First-principles data

Formula	Symmetry	Case	Theory	Remark	Result
Ba3SrTi4O12	I4mm	neutral Ba vacancy, site 2a at 0 0 0, Ba-rich	r²SCAN	-	formation energy 9.27 eV
InGa₂Cl₇(1 0 0) slab	No. 33	outermost layer Cl, subsurface Cl, Cl and InGa	r2SCAN+rVV10	-	tensile surface stress averaged over directions -0.1 N/m
baddeleyite (zirconium(IV) oxide)	-	defect pair of La replacing Zr and Ti replacing Zr	HSE	the host may rearrange around La_Zr–Ti_Zr(+1)	transition level above valence band (+1/0) 0.31 eV; transition level below conduction band (+1/0) 4.89 eV
RbReH2Cl8	P-1	-	HSE	-	computed layer band gap 1.08 eV
germanium-I	-	defect pair of a vacancy and the H interstitial	HSE	-	transition level above valence band (0/-1) 0.16 eV; transition level below conduction band (0/-1) 0.58 eV; transition level above valence band (-1/-2) 0.39 eV; transition level below conduction band (-1/-2) 0.36 eV; transition level above valence band (-2/-3) 0.60 eV; transition level below conduction band (-2/-3) 0.15 eV
Sr₂Ge₃O₈	No. 12	N replacing O, 4i site, fractional coordinates 0.09, 0, 0.4, growth regime where this defect forms most readily	r2SCAN with HSE06 band edges	-	formation energy with Fermi level at valence band top (charge +1) 2.57 eV; formation energy with Fermi level at valence band top (charge 0) 3.15 eV; formation energy with Fermi level at valence band top (charge -1) 5.21 eV
Si	-	Mn migration by the interstitial mechanism, diamond-cubic, charge +1, unpaired electrons: 4	HSE	-	migration barrier (in all three dimensions) 0.62 eV
Sn(Se₀.₉₄₄₅Te₀.₀₅₅₅)₂	No. 164	random solid solution	r2SCAN+rVV10	-	volume 26.7 Å³/atom